DFT-r2SCAN predicts that PdAg2Au9 (P4/mmm) has a shear elastic modulus of 25.8 GPa, an elastic modulus of 73.1 GPa, a Poisson ratio (ν) of 0.42, a density of 16.8 g/cc, a K of 146 GPa and a universal anisotropy of 1.0.